Computed values

Q: What does r2SCAN+D3(BJ) give for monoclinic Bi3SbS6 [Cm] (remark: doubtful: the cell and its end members may not have kept one structure)?
A: The mixing energy relative to Sb2S3 and Bi2S3 in the C2/m structure is 8.476 meV atom⁻¹.